DFT results

CCSD(T)//ωB97X-D3(BJ) run on gas-phase dissociative electron attachment e⁻ + GeHMe3 → GeMe3⁻ + H (remark: not checked against measurements) finished: reaction threshold energy from thermochemistry at 0 K = 2.41 eV
PBE0-D3(BJ)//ωB97X-D3(BJ) run on reaction BCl₂(NSi₂H₆)(g) + e⁻ → BCl(NSi₂H₆)⁺(g) + Cl(g) + 2e⁻ (remark: not checked against measurements) finished: reaction threshold energy from thermochemistry at 0 K = 11.33 eV
B2GP-PLYP-D3(BJ)//ωB97X-D3(BJ) run on the gas-phase dissociative ionization e⁻ + GeCl3(NHMe) → GeCl2(NHMe) + Cl⁺ + 2 e⁻ (remark: not checked against measurements) finished: reaction threshold energy from thermochemistry at 0 K = 16.70 eV
r2SCAN-D4//ωB97X-D3(BJ) run on reaction WF₃(OH)(g) + e⁻ → WF₂(OH)⁺(g) + F(g) + 2e⁻ (remark: not checked against measurements; a ground state's spin is unsure) finished: reaction threshold energy from thermochemistry at 0 K = 13.15 eV
CCSD(T)//ωB97X-D3(BJ) run on appearance of I⁺ from gaseous RuI₂(CO) under electron impact (co-products: RuI(CO) + 2 e⁻) (remark: not checked against measurements; includes a large, rough spin-orbit shift; a ground state's spin is unsure) finished: reaction threshold energy from thermochemistry at 0 K = 12.64 eV
PBE0-D3(BJ)//ωB97X-D3(BJ) run on electron-induced dipolar dissociation of gaseous WFCl₄ into Cl⁻ and WFCl₃⁺ (remark: not checked against measurements) finished: reaction threshold energy from thermochemistry at 0 K = 7.73 eV
B2GP-PLYP-D3(BJ)//ωB97X-D3(BJ) run on gas-phase ion-pair process e⁻ + GeH₃(NCO) → GeH₃⁺ + NCO⁻ + e⁻ (remark: not checked against measurements) finished: reaction threshold energy from thermochemistry at 0 K = 8.61 eV
ωB97M-V//ωB97X-D3(BJ) run on the gas-phase ion-pair formation e⁻ + InMe2(OSiH3) → InMe(OSiH3)⁺ + CH3⁻ + e⁻ (remark: not checked against measurements) finished: reaction threshold energy from thermochemistry at 0 K = 9.36 eV
r2SCAN-D4//ωB97X-D3(BJ) run on the gas-phase ion-pair formation e⁻ + BCl2 → BCl⁺ + Cl⁻ + e⁻ (remark: not checked against measurements) finished: reaction threshold energy from thermochemistry at 0 K = 9.88 eV
B2GP-PLYP-D3(BJ)//ωB97X-D3(BJ) run on gas-phase dissociative electron attachment e⁻ + Ir(CO)(CNMe) → Ir(CO) + CNMe⁻ (as loosely held pieces), CNMe: methyl isocyanide (remark: not checked against measurements) finished: reaction threshold energy from thermochemistry at 0 K = 2.61 eV
PBE0-D3(BJ)//ωB97X-D3(BJ) run on gas-phase dissociative electron attachment e⁻ + AlMe2(acac) → AlMe2 + acac⁻, acac: acetylacetonato (remark: not checked against measurements) finished: reaction threshold energy from thermochemistry at 0 K = 3.05 eV
CCSD(T)//ωB97X-D3(BJ) run on EI fragmentation Ta(SH)₃ + e⁻ → [SH]⁺ + Ta(SH)₂ + 2e⁻ (gas phase) (remark: not checked against measurements; a ground state's spin is unsure; the neutral has a lower form) finished: reaction threshold energy from thermochemistry at 0 K = 14.22 eV
CCSD(T)//ωB97X-D3(BJ) run on the gas-phase dissociative electron attachment e⁻ + NH3 → NH2⁻ + H (remark: not checked against measurements) finished: reaction threshold energy from thermochemistry at 0 K = 3.81 eV
B2GP-PLYP-D3(BJ)//ωB97X-D3(BJ) run on gas-phase dissociative ionization e⁻ + SnHMe2 → SnMe2⁺ + H + 2 e⁻ (remark: not checked against measurements) finished: reaction threshold energy from thermochemistry at 0 K = 9.50 eV
CCSD(T)//ωB97X-D3(BJ) run on electron-impact cracking of InH(OH) gas to InH⁺ + OH + 2e⁻ (remark: not checked against measurements) finished: reaction threshold energy from thermochemistry at 0 K = 10.43 eV
PBE0-D3(BJ)//ωB97X-D3(BJ) run on dissociative electron attachment to gas-phase Te(CF₃)Cl producing TeCl⁻ and CF₃ (remark: not checked against measurements) finished: reaction threshold energy from thermochemistry at 0 K = -0.28 eV
B2GP-PLYP-D3(BJ)//ωB97X-D3(BJ) run on gas-phase dissociative electron attachment e⁻ + MoCp2F2 → MoCp2F + F⁻ (remark: not checked against measurements) finished: reaction threshold energy from thermochemistry at 0 K = 0.67 eV
CCSD(T)//ωB97X-D3(BJ) run on the gas-phase ion-pair formation e⁻ + RuOI → RuI⁺ + O⁻ + e⁻ (remark: not checked against measurements; some of this molecule's thresholds have a large triples correction; a ground state's spin is unsure) finished: reaction threshold energy from thermochemistry at 0 K = 11.16 eV
ωB97M-V//ωB97X-D3(BJ) run on the gas-phase dissociative electron attachment e⁻ + MnH(CO)3 → Mn(CO)3⁻ + H (remark: not checked against measurements; a ground state's spin is unsure; spin-contaminated) finished: reaction threshold energy from thermochemistry at 0 K = 1.49 eV
r2SCAN-D4//ωB97X-D3(BJ) run on gas-phase DEA reaction CoI(CO)₃ + e⁻ → Co(CO)₃ + I⁻ (remark: not checked against measurements; a ground state's spin is unsure) finished: reaction threshold energy from thermochemistry at 0 K = -0.72 eV
ωB97M-V//ωB97X-D3(BJ) run on fragmentation of a free W(C₆H₆) molecule into C₆H₆⁺ + W⁻ by inelastic electron scattering (remark: not checked against measurements; a ground state's spin is unsure) finished: reaction threshold energy from thermochemistry at 0 K = 9.97 eV
r2SCAN-D4//ωB97X-D3(BJ) run on gas-phase dissociative ionization e⁻ + AlCl(NMe2) → Al(NMe2)⁺ + Cl + 2 e⁻ (remark: not checked against measurements) finished: reaction threshold energy from thermochemistry at 0 K = 11.33 eV
ωB97M-V//ωB97X-D3(BJ) run on gas-phase ion-pair formation e⁻ + SiBr(OMe)2 → Si(OMe)2⁺ + Br⁻ + e⁻ (remark: not checked against measurements) finished: reaction threshold energy from thermochemistry at 0 K = 7.22 eV
CCSD(T)//ωB97X-D3(BJ) run on gas-phase dissociative ionization e⁻ + Me2C=CH2 → CH3CCH2 + CH3⁺ + 2 e⁻, parent molecule: isobutene finished: reaction threshold energy from thermochemistry at 0 K = 14.01 eV